Calculated properties

Task: estimate the HISS result for a V_O–H pair near the amorphous Al<sub>2</sub>O<sub>3</sub>/β-Ga<sub>2</sub>O<sub>3</sub>(-201) heterointerface (3.3 Å into β-Ga<sub>2</sub>O<sub>3</sub> from interface 1) (remark: one site in one model; shallow levels aren't counted; the passivant doesn't stay bonded at the defect).
Answer: favoured charge state q at E<sub>F</sub> = E<sub>VBM</sub> of β-Ga<sub>2</sub>O<sub>3</sub> 3 e and stable charge with the Fermi level at the CBM of β-Ga<sub>2</sub>O<sub>3</sub> 1 e

Task: estimate the r2SCAN meta-GGA result for an oxygen vacancy close to the interface between amorphous SiO<sub>2</sub> and (010) β-Ga<sub>2</sub>O<sub>3</sub> (site with 3 Ga nearest neighbours, 5.3 Å into β-Ga<sub>2</sub>O<sub>3</sub> from interface 1) (remark: one site in one model; shallow levels aren't counted).
Answer: favoured charge state q at E<sub>F</sub> = E<sub>VBM</sub> of β-Ga<sub>2</sub>O<sub>3</sub> 2 e and stable charge with the Fermi level at the CBM of β-Ga<sub>2</sub>O<sub>3</sub> 0.00 e